When an O atom (bonded to 4 In at 2.12 to 2.22 Å) in amorphous In2O3 (defect-free, quenched sample 6) is calculated with HSE06 on r²SCAN geometries (remark: such values missed their lab check; a learned potential made the glass; the sign means little, as η is near 1), the electric quadrupole coupling constant C_Q of the O-17 nucleus is 1.12 MHz.
When the reaction Zr* + CO(g) → Zr(CO)* at the added Zr atom (originally bonded to 6 F) on β-ZrF4(100) with one added ZrF4 unit (1.54 nm² cell) is calculated with r²SCAN+rVV10 (remark: not checked against measurements), the ΔE_uptake of the ligand is -0.52 eV.
We ran r²SCAN+rVV10 on RuCp2 adsorbed on hydroxylated α-Al2O3(0001), with 5.1 terminal OH and 5.1 bridging OH per nm² (coverage 0.73 per nm², intact) (remark: not checked against measurements; a bond of the surface opens) and found that its adsorption energy, defined as E(adsorbate/surface) − E(surface) − E(free adsorbate) is -0.99 eV.
When an O atom (in C2H3O2; bonded to C, and to Al of the surface) of reacted acetic acid (split into C2H3O2 (on Al) and H (on O)) on AlN(0001) slab with a mixed top termination of 75% Al–OH and 25% Al–H2O (areal coverage of 1.00 per square nanometer) is calculated with r²SCAN ΔSCF on r²SCAN+rVV10 geometries (remark: its lab check passed, but had no case like this; the slab has an unscreened polarization field; the surface is metastable, as it has a lower form; the slab's own field lowers the top's lines by roughly 0.55 eV against the substrate's; other products may be lower), the E_B(O 1s) (adsorbate-free surface E_vac = 0, calibrated to one experimental line) is 537.33 eV.